Relaxed structures from a DFT study of Be on Si's site next to Sc on Si's site in SiC (P63mc)

They can include metastable forms and reference structures, such as a clean host or a free molecule. Learned potentials proposed many of the starting structures, and made any amorphous part.

A periodic cell (BeC200ScSi198, charge -2, net moment 1 μB), relaxed in HSE06:
400
Lattice="15.3638 0 0 -7.6819 13.3055 0 0 0 20.1123" pbc="T T T"
Si -0.001 0.003 0.005
Si 3.072 0.001 0
Si 6.145 0.001 0
Si 9.219 0 -0.002
Si 12.292 0.002 0.003
Si -1.535 2.662 0.006
Si 1.534 2.662 0.007
Si 4.609 2.662 0.001
Si 7.682 2.662 -0.001
Si 10.757 2.661 0.003
Si -3.071 5.321 0.005
Si -0.001 5.32 0.007
Si 3.072 5.322 0.005
Si 6.145 5.322 0.001
Si 9.219 5.322 0.001
Si -4.609 7.983 0.001
Si -1.536 7.983 0
Si 1.537 7.983 0.001
Si 4.609 7.983 0.001
Si 7.682 7.983 0.001
Si -6.146 10.645 0.001
Si -3.073 10.644 0
Si 0 10.644 0
Si 3.073 10.644 -0.001
Si 6.146 10.645 0.001
C -0.001 0.003 1.889
C 3.073 0 1.881
C 6.145 0 1.883
C 9.216 -0.001 1.88
C 12.291 0.002 1.886
C -1.536 2.661 1.888
C 1.534 2.661 1.889
C 4.609 2.662 1.883
C 7.681 2.661 1.882
C 10.756 2.66 1.886
C -3.07 5.32 1.889
C -0.002 5.32 1.889
C 3.071 5.322 1.887
C 6.145 5.322 1.885
C 9.218 5.322 1.884
C -4.61 7.983 1.883
C -1.537 7.984 1.881
C 1.536 7.983 1.883
C 4.608 7.983 1.885
C 7.681 7.983 1.885
C -6.146 10.644 1.883
C -3.073 10.644 1.883
C -0.001 10.644 1.883
C 3.072 10.643 1.882
C 6.145 10.644 1.884
Si -0.004 1.78 2.537
Si 3.07 1.774 2.52
Si 6.143 1.774 2.515
Si 9.217 1.773 2.513
Si 12.296 1.777 2.53
Si -1.534 4.429 2.537
Si 1.533 4.434 2.53
Si 4.606 4.435 2.519
Si 7.681 4.435 2.517
Si 10.755 4.435 2.518
Si -3.071 7.096 2.516
Si -0.001 7.094 2.52
Si 3.071 7.094 2.519
Si 6.144 7.096 2.517
Si 9.218 7.096 2.517
Si -4.61 9.757 2.515
Si -1.537 9.756 2.516
Si 1.535 9.756 2.515
Si 4.608 9.757 2.517
Si 7.681 9.758 2.517
Si -6.145 12.42 2.516
Si -3.075 12.419 2.516
Si -0.001 12.418 2.514
Si 3.071 12.418 2.513
Si 6.145 12.42 2.518
C -0.005 1.778 4.424
C 3.073 1.772 4.398
C 6.144 1.773 4.402
C 9.212 1.771 4.397
C 12.295 1.777 4.416
C -1.536 4.429 4.424
C 1.534 4.434 4.41
C 4.608 4.435 4.407
C 7.681 4.435 4.406
C 10.753 4.435 4.403
C -3.073 7.1 4.399
C -0.002 7.098 4.398
C 3.071 7.096 4.407
C 6.145 7.096 4.407
C 9.217 7.096 4.406
C -4.61 9.757 4.403
C -1.538 9.757 4.404
C 1.534 9.757 4.402
C 4.608 9.757 4.406
C 7.681 9.757 4.406
C -6.143 12.416 4.399
C -3.074 12.417 4.404
C -0.003 12.417 4.403
C 3.067 12.415 4.397
C 6.144 12.417 4.404
Si 0.004 0.003 5.029
Si 3.071 0.005 5.032
Si 6.143 0 5.027
Si 12.285 0 5.025
Si 4.603 2.657 5.031
Si 7.679 2.658 5.027
Si 10.751 2.656 5.025
Si -3.068 5.324 5.029
Si 3.064 5.317 5.036
Si 6.142 5.32 5.03
Si 9.22 5.32 5.031
Si -4.607 7.983 5.028
Si -1.533 7.98 5.032
Si 1.53 7.98 5.031
Si 4.605 7.982 5.03
Si 7.681 7.983 5.03
Si -6.145 10.647 5.028
Si -3.073 10.644 5.029
Si -0.002 10.643 5.027
Si 3.069 10.644 5.027
Si 6.144 10.647 5.031
Si 1.534 13.304 5.026
Si -1.53 2.665 5.119
Si 1.533 2.663 5.072
Si 0 5.318 5.072
C 1.559 2.65 6.908
C 4.615 2.662 6.912
C 7.675 2.66 6.91
C 10.727 2.655 6.895
C -3.078 5.338 6.896
C 0.001 5.348 6.908
C 3.072 5.322 6.917
C 6.145 5.322 6.914
C 9.216 5.323 6.915
C -4.612 7.987 6.91
C -1.543 7.987 6.915
C 1.54 7.988 6.912
C 4.609 7.983 6.914
C 7.681 7.983 6.914
C -6.144 10.641 6.91
C -3.075 10.643 6.913
C -0.003 10.643 6.912
C 3.068 10.64 6.91
C 6.145 10.643 6.916
C -7.671 13.294 6.896
C -4.61 13.298 6.915
C -1.539 13.304 6.912
C 1.53 13.302 6.91
C 4.59 13.284 6.895
C 13.806 2.649 6.998
Si 1.528 0.923 7.527
Si 4.602 0.889 7.537
Si 7.679 0.886 7.539
Si 10.755 0.887 7.533
Si 13.823 0.853 7.522
Si 3.043 3.533 7.528
Si 6.14 3.544 7.539
Si 9.21 3.544 7.543
Be 0.039 3.571 7.482
Si 12.26 3.562 7.522
Si -1.51 6.185 7.527
Si 1.508 6.192 7.528
Si 4.601 6.205 7.54
Si 7.681 6.208 7.542
Si 10.759 6.211 7.542
Si -3.071 8.868 7.539
Si -0.002 8.864 7.537
Si 3.067 8.868 7.539
Si 6.144 8.87 7.542
Si 9.22 8.871 7.541
Si -4.61 11.534 7.539
Si -1.539 11.53 7.539
Si 1.534 11.529 7.539
Si 4.601 11.527 7.543
Si 7.686 11.535 7.543
C 0.33 3.739 9.32
C 13.824 0.66 9.357
C 1.534 0.885 9.434
C 4.61 0.884 9.434
C 7.677 0.885 9.433
C 10.752 0.886 9.427
C 6.146 3.549 9.433
C 9.176 3.546 9.435
C 3.125 3.553 9.43
C 12.093 3.659 9.357
C -1.54 6.208 9.434
C 4.615 6.213 9.434
C 7.679 6.212 9.434
C 10.734 6.247 9.435
C 1.566 6.252 9.43
C -3.074 8.874 9.435
C -0.002 8.873 9.434
C 3.074 8.871 9.433
C 6.146 8.867 9.434
C 9.217 8.87 9.434
C -4.607 11.528 9.435
C -1.538 11.531 9.433
C 1.532 11.529 9.433
C 4.586 11.496 9.435
C 7.704 11.495 9.435
Sc -1.44 2.717 9.766
Si 3.068 0 10.05
Si 9.22 0.001 10.048
Si 10.73 2.676 10.04
Si 3.079 5.326 10.046
Si 9.216 5.323 10.048
Si 12.261 5.338 10.042
Si -1.539 7.98 10.05
Si 6.145 10.642 10.048
Si 4.609 13.277 10.04
Si 7.68 13.272 10.042
Si 1.605 2.661 10.059
Si 4.626 2.659 10.054
Si 7.669 2.66 10.054
Si 6.146 5.322 10.051
Si 0.034 5.382 10.059
Si -4.616 7.995 10.054
Si 1.543 8 10.054
Si 4.609 7.984 10.051
Si 7.682 7.984 10.051
Si -6.139 10.633 10.054
Si -3.073 10.645 10.053
Si -0.003 10.644 10.052
Si 3.066 10.634 10.054
Si -1.538 13.304 10.052
C 3.076 -0.001 11.943
C 6.147 -0.001 11.942
C 9.219 0.001 11.94
C 12.292 -0.001 11.936
C 4.616 2.658 11.945
C 7.681 2.659 11.944
C 10.754 2.662 11.936
C -3.074 5.328 11.94
C 3.076 5.324 11.94
C 6.147 5.322 11.941
C 9.218 5.323 11.94
C -4.609 7.988 11.945
C -1.536 7.987 11.943
C 1.537 7.991 11.945
C 4.61 7.985 11.941
C 7.683 7.984 11.941
C -6.141 10.643 11.945
C -3.072 10.645 11.943
C 0 10.646 11.942
C 3.07 10.645 11.944
C 6.146 10.644 11.94
C -7.678 13.302 11.94
C -1.52 2.671 12.005
C 1.552 2.658 11.95
C 0.005 5.337 11.95
Si 12.317 1.789 12.546
Si -0.01 1.783 12.562
Si 3.077 1.772 12.574
Si 6.149 1.774 12.571
Si 9.226 1.777 12.565
Si -1.534 4.423 12.562
Si 1.536 4.435 12.564
Si 4.61 4.434 12.566
Si 7.684 4.435 12.566
Si 10.76 4.434 12.562
Si -3.072 7.094 12.567
Si 0.001 7.101 12.574
Si 3.072 7.097 12.566
Si 6.146 7.097 12.566
Si 9.22 7.096 12.566
Si -4.608 9.758 12.571
Si -1.536 9.758 12.568
Si 1.537 9.761 12.571
Si 4.61 9.76 12.566
Si 7.683 9.76 12.566
Si -6.148 12.421 12.567
Si -3.073 12.419 12.568
Si 0.003 12.42 12.567
Si 3.079 12.424 12.565
Si 6.147 12.425 12.562
C 0.013 1.769 14.469
C 3.079 1.773 14.468
C 6.148 1.774 14.465
C 9.219 1.775 14.461
C 12.286 1.771 14.461
C -1.535 4.449 14.469
C 1.537 4.436 14.463
C 4.61 4.436 14.462
C 7.683 4.436 14.462
C 10.757 4.436 14.461
C -3.072 7.1 14.464
C 0.002 7.103 14.468
C 3.073 7.097 14.462
C 6.146 7.097 14.461
C 9.219 7.097 14.462
C -4.608 9.758 14.465
C -1.536 9.759 14.463
C 1.537 9.76 14.465
C 4.61 9.758 14.462
C 7.683 9.758 14.462
C -6.142 12.417 14.464
C -3.071 12.419 14.463
C 0.001 12.419 14.462
C 3.073 12.419 14.462
C 6.147 12.42 14.461
Si 0.003 0.003 15.082
Si 3.074 0 15.083
Si 6.147 0 15.082
Si 9.221 0.002 15.08
Si 12.292 0.005 15.078
Si -1.534 2.663 15.065
Si 1.538 2.659 15.083
Si 4.611 2.661 15.084
Si 7.685 2.661 15.081
Si 10.76 2.659 15.078
Si -3.069 5.324 15.082
Si -0.001 5.325 15.083
Si 3.072 5.322 15.081
Si 6.147 5.322 15.081
Si 9.222 5.321 15.08
Si -4.608 7.984 15.082
Si -1.536 7.985 15.083
Si 1.537 7.985 15.084
Si 4.61 7.984 15.081
Si 7.683 7.984 15.081
Si -6.145 10.646 15.082
Si -3.072 10.645 15.083
Si 0.001 10.646 15.082
Si 3.074 10.647 15.081
Si 6.146 10.648 15.08
C 0.001 -0.001 16.972
C 3.073 0 16.971
C 6.146 0 16.97
C 9.219 0.001 16.969
C 12.292 0 16.969
C -1.535 2.662 16.964
C 1.539 2.663 16.972
C 4.61 2.663 16.971
C 7.683 2.662 16.969
C 10.755 2.663 16.969
C -3.073 5.324 16.972
C 0.003 5.324 16.972
C 3.074 5.323 16.97
C 6.146 5.323 16.969
C 9.219 5.323 16.969
C -4.609 7.983 16.97
C -1.536 7.984 16.971
C 1.538 7.984 16.971
C 4.61 7.984 16.969
C 7.682 7.984 16.969
C -6.146 10.645 16.97
C -3.072 10.645 16.97
C 0 10.645 16.97
C 3.074 10.645 16.969
C 6.146 10.645 16.969
Si 1.536 0.889 17.6
Si 4.609 0.888 17.598
Si 7.683 0.888 17.597
Si 10.757 0.889 17.597
Si 13.828 0.89 17.597
Si -0.001 3.548 17.598
Si 3.072 3.549 17.601
Si 6.147 3.549 17.598
Si 9.221 3.548 17.598
Si 12.294 3.548 17.597
Si -1.536 6.208 17.6
Si 1.537 6.209 17.601
Si 4.609 6.21 17.598
Si 7.683 6.209 17.598
Si 10.756 6.209 17.6
Si -3.073 8.87 17.599
Si 0.001 8.87 17.598
Si 3.074 8.871 17.598
Si 6.146 8.871 17.598
Si 9.219 8.871 17.598
Si -4.609 11.532 17.599
Si -1.536 11.532 17.598
Si 1.538 11.532 17.597
Si 4.611 11.534 17.598
Si 7.682 11.533 17.6
C 1.536 0.888 19.491
C 4.609 0.888 19.489
C 7.682 0.888 19.488
C 10.755 0.887 19.489
C 13.828 0.889 19.49
C 0 3.548 19.491
C 3.072 3.549 19.492
C 6.146 3.549 19.489
C 9.219 3.548 19.49
C 12.292 3.548 19.49
C -1.536 6.209 19.491
C 1.536 6.209 19.492
C 4.609 6.209 19.49
C 7.682 6.209 19.49
C 10.755 6.209 19.492
C -3.073 8.871 19.489
C 0 8.871 19.489
C 3.074 8.87 19.489
C 6.146 8.871 19.49
C 9.218 8.87 19.489
C -4.609 11.531 19.489
C -1.536 11.532 19.489
C 1.537 11.531 19.488
C 4.61 11.532 19.49
C 7.682 11.533 19.492

A periodic cell (BeC200ScSi198, net moment 1 μB), relaxed in DD-r2SCAN (15.1% exact exchange):
400
Lattice="15.3472 0 0 -7.6736 13.291 0 0 0 20.0951" pbc="T T T"
Si 12.276 0.001 0
Si 7.674 2.659 -0.002
Si 10.741 2.659 -0.001
Si 13.809 2.66 -0.001
Si -3.071 5.317 -0.001
Si -0.002 5.317 -0.002
Si 3.07 5.315 -0.001
Si 6.139 5.316 0.001
Si 9.208 5.317 0
Si -4.605 7.976 0
Si 4.606 7.974 0
Si 7.674 7.976 0.003
Si 3.072 10.633 -0.002
Si 6.141 10.633 0.002
C 3.066 0.002 1.878
C 6.142 0 1.877
C 9.21 0 1.881
C 12.276 0.001 1.883
C 15.343 0.003 1.879
C 1.53 2.663 1.874
C 4.607 2.66 1.876
C 7.674 2.658 1.884
C 10.742 2.659 1.884
C 13.809 2.661 1.882
C -3.07 5.318 1.883
C -0.001 5.318 1.882
C 3.071 5.315 1.884
C 6.139 5.315 1.887
C 9.208 5.317 1.885
C -4.603 7.977 1.886
C -1.533 7.974 1.88
C 1.537 7.972 1.882
C 4.606 7.973 1.884
C 7.675 7.977 1.89
C -6.138 10.632 1.88
C -3.068 10.632 1.88
C 0.005 10.631 1.878
C 3.073 10.632 1.882
C 6.143 10.632 1.888
Si -0.003 1.775 2.506
Si 3.066 1.782 2.492
Si 6.139 1.772 2.506
Si 9.208 1.771 2.511
Si 12.276 1.773 2.512
Si -1.536 4.432 2.511
Si 1.533 4.433 2.508
Si 4.605 4.427 2.513
Si 7.675 4.43 2.513
Si 10.743 4.431 2.512
Si -3.068 7.09 2.51
Si 0.001 7.089 2.51
Si 3.073 7.087 2.511
Si 6.141 7.088 2.514
Si 9.21 7.089 2.514
Si -1.53 9.746 2.503
Si 1.541 9.744 2.506
Si 4.608 9.745 2.511
Si -4.605 9.75 2.512
Si 7.68 9.75 2.52
Si -6.147 12.402 2.499
Si -3.068 12.406 2.495
Si 0.004 12.402 2.503
Si 3.071 12.404 2.511
Si 6.137 12.406 2.511
C -0.004 1.779 4.394
C 3.063 1.791 4.372
C 6.138 1.768 4.4
C 9.207 1.77 4.404
C 12.275 1.773 4.402
C -1.536 4.434 4.4
C 1.532 4.436 4.399
C 4.606 4.422 4.41
C 7.675 4.429 4.405
C 10.743 4.431 4.403
C -3.065 7.091 4.399
C 0.002 7.091 4.401
C 3.076 7.084 4.401
C 6.142 7.085 4.404
C 9.212 7.089 4.404
C -1.524 9.746 4.391
C 1.546 9.74 4.394
C 4.611 9.743 4.399
C -4.6 9.754 4.41
C 7.687 9.753 4.421
C -6.153 12.403 4.384
C -3.072 12.41 4.38
C 0.007 12.398 4.391
C 3.07 12.403 4.401
C 6.135 12.406 4.399
Si 3.05 0.018 4.95
Si 12.276 0 5.025
Si 15.34 0.008 5.016
Si 4.6 2.645 5.019
Si -1.538 2.662 5.022
Si 1.528 2.665 5.015
Si 7.673 2.656 5.021
Si 10.742 2.659 5.024
Si -3.069 5.319 5.022
Si -0.003 5.32 5.021
Si 3.069 5.313 5.021
Si 6.141 5.313 5.024
Si 9.21 5.318 5.026
Si -4.598 7.975 5.021
Si -1.532 7.977 5.02
Si 1.542 7.97 5.019
Si 4.609 7.972 5.023
Si 7.677 7.974 5.026
Si -6.126 10.646 5.049
Si -3.054 10.637 4.998
Si 0.016 10.625 5.011
Si 3.078 10.629 5.02
Si 6.141 10.635 5.024
Si -1.529 13.281 4.999
Si 1.536 13.287 5.021
C 3.028 0.045 6.787
C 12.272 0 6.909
C 15.334 0.017 6.888
C 4.597 2.624 6.935
C 1.525 2.668 6.901
C 7.668 2.653 6.91
C 10.737 2.659 6.908
C 13.805 2.666 6.904
C -3.071 5.32 6.905
C -0.005 5.323 6.907
C 3.073 5.306 6.909
C 6.136 5.304 6.912
C 9.208 5.318 6.911
C -4.593 7.977 6.897
C -1.533 7.983 6.908
C 1.546 7.965 6.903
C 4.611 7.969 6.908
C 7.674 7.975 6.902
C -3.034 10.644 6.882
C 0.032 10.616 6.892
C 3.082 10.626 6.902
C 6.141 10.631 6.898
C -1.523 13.269 6.882
C 1.531 13.285 6.907
C -6.104 10.664 6.994
Si -4.523 11.629 7.434
Si 4.564 0.809 7.459
Si 1.513 0.897 7.545
Si 7.666 0.878 7.527
Si 10.738 0.885 7.537
Si 13.802 0.895 7.54
Si 3.059 3.532 7.524
Si 6.129 3.528 7.525
Si 9.204 3.544 7.537
Si 12.272 3.549 7.536
Si -0.011 3.552 7.537
Si -1.54 6.21 7.535
Si 1.536 6.196 7.531
Si 4.604 6.199 7.534
Si 7.672 6.201 7.54
Si 10.746 6.206 7.54
Si 0.016 8.849 7.533
Si -3.071 8.876 7.526
Si 3.078 8.856 7.536
Si 6.146 8.864 7.539
Si -1.481 11.496 7.526
Si 1.555 11.509 7.534
Si 4.61 11.517 7.542
Si 9.217 8.835 7.555
Si 7.641 11.557 7.55
C 4.473 0.11 9.22
C -3.978 12.106 9.243
C 1.477 0.909 9.409
C 7.633 0.872 9.419
C 10.719 0.888 9.426
C 13.768 0.92 9.428
C 3.042 3.528 9.422
C 6.112 3.499 9.426
C 9.189 3.538 9.428
C -0.022 3.566 9.427
C 12.26 3.553 9.426
C -1.549 6.221 9.426
C 1.535 6.187 9.424
C 4.599 6.195 9.428
C 7.656 6.18 9.429
C 10.751 6.192 9.429
C 9.213 8.744 9.389
C 0.028 8.824 9.424
C -3.092 8.917 9.42
C 3.076 8.852 9.427
C 6.142 8.863 9.426
C -1.363 11.432 9.423
C 1.575 11.508 9.424
C 4.594 11.516 9.429
C 7.548 11.614 9.383
Sc -5.902 10.837 9.878
Si 12.263 0.001 10.047
Si 15.31 0.037 10.042
Si 10.732 2.658 10.048
Si 13.789 2.672 10.049
Si 9.205 5.316 10.049
Si -1.538 7.991 10.049
Si 4.614 7.979 10.049
Si 7.684 7.981 10.047
Si 10.73 7.97 10.05
Si 6.146 10.649 10.047
Si 1.526 13.278 10.046
Si 1.487 2.633 10.052
Si 7.67 2.635 10.057
Si 4.561 2.86 10.144
Si -0.015 5.325 10.05
Si 3.06 5.332 10.057
Si 6.131 5.327 10.059
Si 12.272 5.317 10.051
Si 1.552 7.955 10.051
Si 0.099 10.576 10.061
Si 3.091 10.628 10.051
Si -2.918 10.687 10.066
Si -1.507 13.17 10.054
Be 2.854 0.187 10.227
C 12.269 0.001 11.932
C 15.332 0.011 11.937
C 4.589 2.638 11.945
C 1.518 2.664 11.936
C 7.667 2.653 11.932
C 10.735 2.659 11.931
C 13.801 2.667 11.934
C -3.073 5.32 11.934
C -0.007 5.323 11.933
C 3.067 5.313 11.935
C 6.134 5.311 11.936
C 9.205 5.317 11.932
C -4.601 7.979 11.935
C -1.537 7.982 11.931
C 1.541 7.968 11.935
C 4.608 7.972 11.933
C 7.676 7.977 11.932
C -3.061 10.648 11.932
C 0.021 10.618 11.941
C 3.076 10.627 11.936
C 6.142 10.635 11.933
C -1.544 13.277 11.926
C 1.528 13.286 11.929
C 3.044 0.012 11.968
C -6.127 10.651 12.025
Si 3.029 1.745 12.573
Si -0.016 1.772 12.565
Si 6.145 1.753 12.558
Si 9.208 1.767 12.561
Si 12.272 1.772 12.56
Si -1.542 4.434 12.564
Si 1.522 4.429 12.564
Si 4.6 4.448 12.581
Si 7.676 4.429 12.563
Si 10.74 4.432 12.561
Si -3.074 7.094 12.562
Si -0.002 7.092 12.562
Si 3.074 7.091 12.567
Si 6.147 7.097 12.563
Si 9.209 7.096 12.56
Si 1.55 9.739 12.574
Si 4.617 9.749 12.563
Si -4.615 9.76 12.567
Si -1.529 9.75 12.567
Si 7.696 9.764 12.553
Si -6.143 12.415 12.58
Si -3.109 12.425 12.557
Si 0 12.394 12.563
Si 3.069 12.401 12.56
Si 6.138 12.407 12.559
C 6.133 1.768 14.444
C 9.205 1.77 14.449
C 7.672 4.429 14.45
C -0.007 1.777 14.457
C 3.063 1.784 14.463
C 12.273 1.773 14.451
C -1.538 4.433 14.453
C 1.53 4.434 14.452
C 4.603 4.428 14.456
C 10.741 4.431 14.451
C -3.069 7.089 14.452
C -0.001 7.092 14.451
C 3.071 7.087 14.454
C 6.139 7.086 14.452
C 9.209 7.09 14.452
C -4.592 9.745 14.463
C -1.532 9.749 14.453
C 1.54 9.743 14.459
C 4.605 9.745 14.453
C 7.666 9.743 14.458
C -6.152 12.417 14.479
C -3.074 12.406 14.455
C -0.003 12.403 14.45
C 3.066 12.403 14.451
C 6.134 12.405 14.454
Si 3.06 0.003 15.075
Si 12.276 -0.001 15.071
Si 15.341 0.003 15.08
Si 1.527 2.662 15.077
Si 4.598 2.654 15.075
Si 7.671 2.656 15.069
Si 10.741 2.659 15.071
Si 13.808 2.66 15.073
Si -3.072 5.319 15.072
Si -0.005 5.319 15.072
Si 3.064 5.317 15.075
Si 6.142 5.318 15.074
Si 9.208 5.32 15.072
Si -4.602 7.978 15.074
Si -1.536 7.977 15.072
Si 1.535 7.973 15.075
Si 4.607 7.975 15.074
Si 7.674 7.979 15.073
Si -6.142 10.636 15.064
Si -3.07 10.636 15.076
Si 0.002 10.631 15.073
Si 3.073 10.632 15.074
Si 6.141 10.632 15.073
Si -1.542 13.285 15.071
Si 1.533 13.289 15.071
C 3.069 0.003 16.961
C 6.139 0.001 16.955
C 9.207 0 16.955
C 12.275 0.001 16.957
C 15.34 0.004 16.964
C 1.53 2.661 16.959
C 4.605 2.658 16.957
C 7.672 2.658 16.953
C 10.74 2.659 16.955
C 13.808 2.66 16.957
C -0.002 5.318 16.956
C 3.069 5.316 16.957
C 6.138 5.316 16.956
C 9.206 5.317 16.956
C 12.275 5.318 16.956
C -4.605 7.974 16.959
C -1.535 7.976 16.956
C 1.535 7.973 16.958
C 4.605 7.974 16.958
C 7.673 7.973 16.959
C -6.139 10.632 16.957
C -3.068 10.635 16.96
C 0.001 10.633 16.956
C 3.071 10.633 16.958
C 6.138 10.634 16.959
Si 1.531 0.887 17.584
Si 4.603 0.885 17.584
Si 7.673 0.886 17.582
Si 10.742 0.887 17.583
Si 13.808 0.888 17.586
Si -0.005 3.546 17.584
Si 3.067 3.543 17.583
Si 6.139 3.544 17.583
Si 9.206 3.545 17.583
Si 12.274 3.546 17.584
Si -1.537 6.204 17.583
Si 1.533 6.202 17.585
Si 4.604 6.203 17.585
Si 7.673 6.204 17.586
Si 10.741 6.204 17.585
Si -3.071 8.862 17.584
Si 0 8.86 17.583
Si 3.071 8.861 17.585
Si 6.14 8.862 17.585
Si 9.208 8.862 17.584
Si -4.606 11.519 17.582
Si -1.535 11.519 17.584
Si 1.536 11.519 17.583
Si 4.606 11.52 17.586
Si 7.674 11.519 17.584
C 1.532 0.888 19.473
C 4.605 0.887 19.473
C 7.675 0.887 19.472
C 10.742 0.887 19.473
C 13.809 0.889 19.475
C -0.004 3.546 19.472
C 3.069 3.545 19.472
C 6.14 3.545 19.472
C 9.207 3.545 19.474
C 12.275 3.546 19.474
C -1.536 6.203 19.473
C 1.535 6.201 19.474
C 4.605 6.202 19.475
C 7.673 6.203 19.477
C 10.741 6.203 19.476
C -3.069 8.86 19.474
C 0.001 8.86 19.473
C 3.071 8.86 19.474
C 6.14 8.861 19.477
C 9.208 8.86 19.475
C -4.604 11.519 19.473
C -1.533 11.519 19.474
C 1.537 11.519 19.473
C 4.606 11.52 19.476
C 7.674 11.52 19.475
Si 3.067 0.001 20.089
Si 6.14 0.001 20.09
Si 9.209 0.001 20.092
Si 15.344 0.002 20.091
Si 1.531 2.66 20.088
Si 4.606 2.659 20.089
Si -1.535 7.975 20.092
Si 1.536 7.974 20.093
Si -6.139 10.632 20.091
Si -3.07 10.632 20.09
Si 0.002 10.632 20.09
